Simulation summary

Formula; Symmetry; System; Method; Remark; Highest zone-center phonon [cm-1]
As1 Cd1 Ga1 Se1; R3m; on the lattice of CdGaAsS; MACE-MPA-0 (machine-learned potential); without LO-TO splitting; 238
As2 B4 P3 Sb1; R3m; at 6 GPa; GFN1-xTB (tight binding); without LO-TO splitting; 784
Pt3 Ta4; P6/mmm; -; PBEsol; without LO-TO splitting; 287
C1 Si4 Sn1; Imm2; at 12 GPa; LDA; without LO-TO splitting; 651
Au5 Pd1; Cmmm; on the lattice of NiAu5; EAM (force field); without LO-TO splitting; 153
Cu4 Mn1 Se4; I-42m; at 16 GPa; r²SCAN; without LO-TO splitting; 316
Ba3SrO4; Cmmm; -; PBEsol; without LO-TO splitting; 408
Mn3 Pt2; P4/mmm; +1% uniaxial strain along [100]; PBEsol; "not the ground state; doubtful; without LO-TO splitting"; 263
ordered Hf0.5Zr0.5PtGa2; Amm2; -; MACE-MPA-0 (machine-learned potential); without LO-TO splitting; 228
TiAl; Pm-3m; on the lattice of FeAl; SevenNet-l3i5 (machine-learned potential); without LO-TO splitting; 456
Ir2 Mg1 Sn2; P-3m1; +1.5% biaxial strain in the (11-20) plane, other dimensions held; PBEsol; without LO-TO splitting; 288
Ca1 I1 N1 Sr1; P-3m1; -1.5% biaxial strain in the (0001) plane, other dimensions held; r²SCAN; without LO-TO splitting; 460
Co3 V2; I4/mmm; -; r²SCAN; without LO-TO splitting; 294
Ga1 In5 P4 Sb2; C222; -; PBEsol; without LO-TO splitting; 322
Ge1 Si4 Sn1; Imm2; at 2 GPa; PBEsol; without LO-TO splitting; 473
Fe1 O6 Pb2 W1; Fm-3m; -; r²SCAN; without LO-TO splitting; 768